[transition-state theory on optB88-vdW//r²SCAN+rVV10 (no better than guessing on published processes)] bare TiN(100) versus amorphous Si3N4 with 4.3 NH2 and 4.3 NH per nm², initial uptake of RuO4 after the inhibitor butanethiol (100 Pa; a layer with a one-molecule gap in each cell wherever it stays), precursor at 10 Pa (remark: r2SCAN+rVV10 missed its lab check on sticking probabilities; first steps on ideal surfaces, not a film's selectivity; one patch of a glass that a learned potential made; the slab has a lower form; this approach missed its lab check on selectivity; uptake on TiN(100) is rough): lg of the uptake rate on TiN(100) relative to that on Si3N4, at 150 °C = 7.0, lg of the uptake rate on TiN(100) relative to that on Si3N4, at 250 °C = 6.0